| Crystal | Symmetry | System | Theory | Result |
|---|---|---|---|---|
| KScO₂ (potassium scandium oxide) | P6₃/mmc | - | MGGAC | median energy of the optical transitions 9.323 eV |
| In₂Ga₂P₂AsSb | C2 | SL with (m, n) = (1, 1) | rSCAN | hole mass (harmonic mean over directions) 0.114 m_e |
| Nb-Ta-Mo compound Nb₃Ta₂Mo₂ | R3̄m | - | DFT (r2SCAN) | volume 17 Å³/atom |
| silicon phosphide (SiP) | - | 2D form, bilayer, one layer rotated by 180°, P at the hollow site | DFT (LDA) | calculated band gap 0.6 eV |
| MgHfNbC (magnesium hafnium niobium carbide) | P2/m | SL with (m, n) = (1, 1) | DFT (r2SCAN) | density of states within about 0.4 eV of the Fermi level 0.541 states/eV per atom |
| Nb₂Co₂SiGe | Pmc2₁ | SL with (m, n) = (4, 4) | BEEF-vdW | calculated band gap 0.0 eV |
| Hf₂CoSb (hafnium cobalt antimonide) | P2₁/m | - | r²SCAN+rVV10 | calculated band gap 0.0 eV |
| Fe4RbKSe4 | P4/mmm | 1 + 1 superlattice | DFT (r2SCAN) | density of states within about 0.4 eV of the Fermi level 0.608 states/eV per atom; spin polarisation near the Fermi level -43.74 %; largest spin moment on one atom 3.087 μB |